orthorhombic borazane [Cmc21] by r2SCAN+D4 → total magnetic moment per atom 0.0 μ_B/atom
tetragonal strontium molybdate [P4/nbm] by DFT-r2SCAN → theoretical lowest direct bandgap 3.64 eV
marcasite-type RuTe2 [Pnnm] by DFT-HSE06 → theoretical band gap 1.1 eV; vs lab value: RuTe2 (phase not stated): band gap = 0.25 eV
RbNb2O4 [Cmc21] by DFT-PBEsol → highest Drude plasma frequency along any direction 2.79 eV, rms Fermi velocity 2.23 10⁵ m/s, resistivity–MFP product 27.2 10⁻¹⁶ Ω m², best-axis ρλ product 17.2 10⁻¹⁶ Ω m², current spin polarization P (majority minus minority) 0.0 %
monoclinic F9 Ti2 V1 [P2/m] by r2SCAN+U → volume 16 Å³ per atom
tetragonal Ba3 Cl2 Lu2 O5 [I4/mmm] by optB86b-vdW → volume 19 Å³ per atom
cubic cadmium indium sulfide by r2SCAN+rVV10 → theoretical lowest direct bandgap 1.94 eV; vs lab value: smallest direct gap = 2.62 eV (300 K, absorption)
orthorhombic O7 S1 Ti2 [F222] by DFT-HSE06 → theoretical lowest direct bandgap 5.21 eV, ρ_calc 2.24 g/cc, energy relative to the most stable decomposition products 25 meV/atom
CaCo12B6 [R-3m], double counting: fixed, kelvin: 600 by PBEsol+DMFT at 600 K with a fixed double counting, paramagnetic → PM-state E_gap (DMFT) 0.0 eV, DMFT quasiparticle mass enhancement m*/mb 1.7, linear specific-heat coefficient γ (DMFT, per f.u.) 118.5 mJ/(mol K²), largest dynamically screened local magnetic moment along a single axis in the paramagnetic phase (DMFT) 0.4 μ_B, largest unscreened (instantaneous) local moment along one axis within DMFT 1.50 μ_B
tetragonal Be1 Os1 Rh1 Si1 [I4/mmm] by DFT-r2SCAN → E_form -0.6 eV atom⁻¹
cubic Sb1 Se4 Tl3 [I-43m] by DFT-HSE06 → theoretical band gap 1.0 eV
rhombohedral Mn1 S6 Tl2 [R-3] by DFT-r2SCAN → total magnetic moment per atom 0.0 μ_B/atom